Calculated properties

PBE gives zinc-blende magnesium telluride (pressure: 3 GPa) an enthalpy referenced to the hexagonal wurtzite (WZ) structure of 0.780 meV atom⁻¹.

revTPSS predicts that orthorhombic IF3 (iodine(III) fluoride) in Cmc21 (shear strain of +4.5% between the [001] and [010] directions) has a directional harmonic mean hole mass ⟨1/m_h*⟩⁻¹ of 1.476 m_0.